Computed values

Within HSE06 + Boltzmann transport with a constant mean free path, TaOsTe4 [Pmn21] (r2SCAN structure, axes a < b < c) (remark: not checked against measurements; without dispersion, so weakly bound layers or chains may lie too far apart) is found to have a transverse orbital magnetoresistance Δρ/ρ (averaged over three axes, with field times mean free path at 100 T nm) of 2.7 %, a transverse orbital magnetoresistance Δρ/ρ (averaged over three axes, with field times mean free path at 1000 T nm) of 110 %, a longitudinal orbital magnetoresistance Δρ/ρ (averaged over three axes, with field times mean free path at 100 T nm) of 0.78 % and a longitudinal orbital magnetoresistance Δρ/ρ (averaged over three axes, with field times mean free path at 1000 T nm) of 13 %. orthorhombic SrSn [Cmcm] (r²SCAN meta-GGA geometry, axes labelled b, a, c from longest to shortest) was studied in LAK + Boltzmann transport with a constant mean free path (remark: not checked against measurements), where its transverse orbital magnetoresistance Δρ/ρ (averaged over three axes, with field times mean free path at 100 T nm) equals 0.85 %, its transverse orbital magnetoresistance Δρ/ρ (averaged over three axes, with field times mean free path at 1000 T nm) equals 45 %, its longitudinal orbital magnetoresistance Δρ/ρ (averaged over three axes, with field times mean free path at 100 T nm) equals 0.27 % and its longitudinal orbital magnetoresistance Δρ/ρ (averaged over three axes, with field times mean free path at 1000 T nm) equals 6.9 %. cubic YRh3C [Pm-3m] (crystal structure from r2SCAN) was studied in PBEsol + Boltzmann transport with a constant mean free path (remark: not checked against measurements), where its transverse orbital magnetoresistance Δρ/ρ (averaged over three axes, with field times mean free path at 100 T nm) equals 1.1 %, its transverse orbital magnetoresistance Δρ/ρ (averaged over three axes, with field times mean free path at 1000 T nm) equals 56 %, its longitudinal orbital magnetoresistance Δρ/ρ (averaged over three axes, with field times mean free path at 100 T nm) equals 0.14 % and its longitudinal orbital magnetoresistance Δρ/ρ (averaged over three axes, with field times mean free path at 1000 T nm) equals 1.7 %. Within r2SCAN + Boltzmann transport with a constant mean free path, NaHg2 [P6/mmm] (r2SCAN structure) (remark: not checked against measurements; the lattice has imaginary phonons at 295 K in one or more functionals) is found to have a transverse orbital magnetoresistance Δρ/ρ (averaged over three axes, with field times mean free path at 100 T nm) of 1.0 %, a transverse orbital magnetoresistance Δρ/ρ (averaged over three axes, with field times mean free path at 1000 T nm) of 27 %, a longitudinal orbital magnetoresistance Δρ/ρ (averaged over three axes, with field times mean free path at 100 T nm) of 0.33 % and a longitudinal orbital magnetoresistance Δρ/ρ (averaged over three axes, with field times mean free path at 1000 T nm) of 7.7 %. tetragonal TaRu (crystal structure from r2SCAN) was studied in HSE06 + Boltzmann transport with a constant mean free path (remark: not checked against measurements; the lattice has imaginary phonons at 295 K in one or more functionals), where its transverse orbital magnetoresistance Δρ/ρ (averaged over three axes, with field times mean free path at 100 T nm) equals 0.37 %, its transverse orbital magnetoresistance Δρ/ρ (averaged over three axes, with field times mean free path at 1000 T nm) equals 18 %, its longitudinal orbital magnetoresistance Δρ/ρ (averaged over three axes, with field times mean free path at 100 T nm) equals 0.17 % and its longitudinal orbital magnetoresistance Δρ/ρ (averaged over three axes, with field times mean free path at 1000 T nm) equals 6.9 %. Within r2SCAN + Boltzmann transport with a constant mean free path, YPtSi [Pnma] (r2SCAN structure, axes b < a < c) (remark: not checked against measurements) is found to have a transverse orbital magnetoresistance Δρ/ρ (averaged over three axes, with field times mean free path at 100 T nm) of 2.4 %, a transverse orbital magnetoresistance Δρ/ρ (averaged over three axes, with field times mean free path at 1000 T nm) of 53 %, a longitudinal orbital magnetoresistance Δρ/ρ (averaged over three axes, with field times mean free path at 100 T nm) of 1.5 % and a longitudinal orbital magnetoresistance Δρ/ρ (averaged over three axes, with field times mean free path at 1000 T nm) of 25 %. Within LAK + Boltzmann transport with a constant mean free path, orthorhombic LiLaSn2 [Cmcm] (r²SCAN meta-GGA geometry, axes labelled b, a, c from longest to shortest) (remark: not checked against measurements) is found to have a transverse orbital magnetoresistance Δρ/ρ (averaged over three axes, with field times mean free path at 100 T nm) of 4.0 %, a transverse orbital magnetoresistance Δρ/ρ (averaged over three axes, with field times mean free path at 1000 T nm) of 82 %, a longitudinal orbital magnetoresistance Δρ/ρ (averaged over three axes, with field times mean free path at 100 T nm) of 3.2 % and a longitudinal orbital magnetoresistance Δρ/ρ (averaged over three axes, with field times mean free path at 1000 T nm) of 44 %. Within r2SCAN + SOC + Boltzmann transport with a constant mean free path, tetragonal BaMg4Ge3 [P4/mmm] (crystal structure from r2SCAN) (remark: not checked against measurements; its Fermi surface is small, so slight doping could change this greatly) is found to have a transverse orbital magnetoresistance Δρ/ρ (averaged over three axes, with field times mean free path at 100 T nm) of 3.9 %, a transverse orbital magnetoresistance Δρ/ρ (averaged over three axes, with field times mean free path at 1000 T nm) of 150 %, a longitudinal orbital magnetoresistance Δρ/ρ (averaged over three axes, with field times mean free path at 100 T nm) of 0.12 % and a longitudinal orbital magnetoresistance Δρ/ρ (averaged over three axes, with field times mean free path at 1000 T nm) of 0.93 %. Lu5Ge3C [P63/mcm] (r2SCAN structure) was studied in PBEsol + Boltzmann transport with a constant mean free path (remark: not checked against measurements), where its transverse orbital magnetoresistance Δρ/ρ (averaged over three axes, with field times mean free path at 100 T nm) equals 2.6 %, its transverse orbital magnetoresistance Δρ/ρ (averaged over three axes, with field times mean free path at 1000 T nm) equals 48 %, its longitudinal orbital magnetoresistance Δρ/ρ (averaged over three axes, with field times mean free path at 100 T nm) equals 1.2 % and its longitudinal orbital magnetoresistance Δρ/ρ (averaged over three axes, with field times mean free path at 1000 T nm) equals 18 %. cubic YB6 [Pm-3m] (crystal structure from r2SCAN) was studied in PBEsol + Boltzmann transport with a constant mean free path (remark: not checked against measurements), where its transverse orbital magnetoresistance Δρ/ρ (averaged over three axes, with field times mean free path at 100 T nm) equals 0.90 %, its transverse orbital magnetoresistance Δρ/ρ (averaged over three axes, with field times mean free path at 1000 T nm) equals 13 %, its longitudinal orbital magnetoresistance Δρ/ρ (averaged over three axes, with field times mean free path at 100 T nm) equals 1.0 % and its longitudinal orbital magnetoresistance Δρ/ρ (averaged over three axes, with field times mean free path at 1000 T nm) equals 14 %. tetragonal LaRuGe3 [I4mm] (crystal structure from r2SCAN) was studied in r2SCAN + SOC + Boltzmann transport with a constant mean free path (remark: not checked against measurements), where its transverse orbital magnetoresistance Δρ/ρ (averaged over three axes, with field times mean free path at 100 T nm) equals 0.51 %, its transverse orbital magnetoresistance Δρ/ρ (averaged over three axes, with field times mean free path at 1000 T nm) equals 25 %, its longitudinal orbital magnetoresistance Δρ/ρ (averaged over three axes, with field times mean free path at 100 T nm) equals 0.16 % and its longitudinal orbital magnetoresistance Δρ/ρ (averaged over three axes, with field times mean free path at 1000 T nm) equals 6.6 %. tetragonal SrSnP [P4/nmm] (crystal structure from r2SCAN) was studied in HSE06 + Boltzmann transport with a constant mean free path (remark: not checked against measurements; without dispersion, so weakly bound layers or chains may lie too far apart), where its transverse orbital magnetoresistance Δρ/ρ (averaged over three axes, with field times mean free path at 100 T nm) equals 0.61 %, its transverse orbital magnetoresistance Δρ/ρ (averaged over three axes, with field times mean free path at 1000 T nm) equals 19 %, its longitudinal orbital magnetoresistance Δρ/ρ (averaged over three axes, with field times mean free path at 100 T nm) equals 0.14 % and its longitudinal orbital magnetoresistance Δρ/ρ (averaged over three axes, with field times mean free path at 1000 T nm) equals 4.0 %. Within LAK + Boltzmann transport with a constant mean free path, Rh2As [Fm-3m] (r2SCAN structure) (remark: not checked against measurements) is found to have a transverse orbital magnetoresistance Δρ/ρ (averaged over three axes, with field times mean free path at 100 T nm) of 0.29 %, a transverse orbital magnetoresistance Δρ/ρ (averaged over three axes, with field times mean free path at 1000 T nm) of 14 %, a longitudinal orbital magnetoresistance Δρ/ρ (averaged over three axes, with field times mean free path at 100 T nm) of 0.077 % and a longitudinal orbital magnetoresistance Δρ/ρ (averaged over three axes, with field times mean free path at 1000 T nm) of 1.9 %. Within LAK + Boltzmann transport with a constant mean free path, L12 YTl3 (crystal structure from r2SCAN) (remark: not checked against measurements) is found to have a transverse orbital magnetoresistance Δρ/ρ (averaged over three axes, with field times mean free path at 100 T nm) of 3.5 %, a transverse orbital magnetoresistance Δρ/ρ (averaged over three axes, with field times mean free path at 1000 T nm) of 56 %, a longitudinal orbital magnetoresistance Δρ/ρ (averaged over three axes, with field times mean free path at 100 T nm) of 1.9 % and a longitudinal orbital magnetoresistance Δρ/ρ (averaged over three axes, with field times mean free path at 1000 T nm) of 30 %. Within HSE06 + Boltzmann transport with a constant mean free path, thiospinel CuRh2S4 (crystal structure from r2SCAN) (remark: not checked against measurements) is found to have a transverse orbital magnetoresistance Δρ/ρ (averaged over three axes, with field times mean free path at 100 T nm) of 2.4 %, a transverse orbital magnetoresistance Δρ/ρ (averaged over three axes, with field times mean free path at 1000 T nm) of 69 %, a longitudinal orbital magnetoresistance Δρ/ρ (averaged over three axes, with field times mean free path at 100 T nm) of 0.81 % and a longitudinal orbital magnetoresistance Δρ/ρ (averaged over three axes, with field times mean free path at 1000 T nm) of 11 %. monoclinic La3RuI3 [P21/m] (r2SCAN-relaxed structure, b < a < c) was studied in PBEsol + Boltzmann transport with a constant mean free path (remark: not checked against measurements; without dispersion, so weakly bound layers or chains may lie too far apart; its Fermi surface is small, so slight doping could change this greatly; it has a gap, or nearly one, in some functional, so may be no metal), where its transverse orbital magnetoresistance Δρ/ρ (averaged over three axes, with field times mean free path at 100 T nm) equals 6.5 %, its transverse orbital magnetoresistance Δρ/ρ (averaged over three axes, with field times mean free path at 1000 T nm) equals 130 %, its longitudinal orbital magnetoresistance Δρ/ρ (averaged over three axes, with field times mean free path at 100 T nm) equals 4.1 % and its longitudinal orbital magnetoresistance Δρ/ρ (averaged over three axes, with field times mean free path at 1000 T nm) equals 35 %.